Within r2SCAN+rVV10, cubic Li(110) on top of tetragonal Fe2B(101), fit 2 is found to have a work of separation of 2.22 J/m2, a shortest distance across the interface of 2.30 angstrom and a work function difference (Li minus Fe2B) of -0.913 eV. Within r2SCAN+rVV10 with HSE06 band edges, the cubic ScF3(110)/cubic Ge(110) heterojunction is found to have a valence band step from Ge to ScF3 of -6.65 eV and a conduction band step from Ge to ScF3 of 1.47 eV.